Simulation summary

[DFT (PBEsol)] orthorhombic RhIn₃ (Cmcm, no. 63): formation energy = -0.30 eV/atom
[r2SCAN meta-GGA] orthorhombic Sc₂IrCrO₈ (Cmmm, no. 65): formation energy = -2.31 eV/atom
[DFT (PBEsol)] monoclinic Pb₄Si₇C (Pm, no. 6): formation energy = 0.37 eV/atom
[rMS-RPBEl] hexagonal VNiBi (P6₃/mmc, no. 194) (remark: not the ground state; doubtful: it includes the strain energy of another functional's geometry): formation energy = 0.20 eV/atom
[SCAN] tetragonal Sc₂CdGa₂ (P4/mbm, no. 127) (remark: doubtful: it includes the strain energy of another functional's geometry): formation energy = -0.63 eV/atom
[DFT (PBEsol)] YRu4Sn6 (I-42m): formation energy = -0.35 eV/atom
[PET-MAD-S 1.6 (machine-learned potential)] orthorhombic ordered InTe₀.₅Se₀.₅ (Ima2, no. 46): formation energy = -0.47 eV/atom
[r2SCAN meta-GGA] orthorhombic W₂Co₂Ni₃ (Cmmm, no. 65): formation energy = 0.13 eV/atom
[DFT-LDA] WPt6Zn (P4/mmm) (remark: doubtful: it includes the strain energy of another functional's geometry): formation energy = -0.34 eV/atom
[PET-MAD-S 1.6 (machine-learned potential)] trigonal Sc₂AuGe₃ (P3m1, no. 156): formation energy = -0.50 eV/atom
[SevenNet-l3i5 (machine-learned potential)] rhombohedral Ti₂CoCuAl₄ (R-3m, no. 166): formation energy = -0.27 eV/atom
[DFT-LDA] monoclinic ordered Hf₀.₅Zr₀.₂₅Ti₀.₂₅Se₂ (C2/m, no. 12) (remark: doubtful: it includes the strain energy of another functional's geometry): formation energy = -1.25 eV/atom
[r2SCAN meta-GGA] Cd5ZnSTe5 (Pmm2): formation energy = -0.58 eV/atom
[DFT (PBEsol)] orthorhombic Y₃BiO₇ (Cmcm, no. 63): formation energy = -2.86 eV/atom
[HSE06 hybrid DFT] RuIrCu2Al2 (Fmm2): formation energy = -0.11 eV/atom
[DFT (PBEsol)] tetragonal ZrPt₆Ag (P4/mmm, no. 123): formation energy = -0.55 eV/atom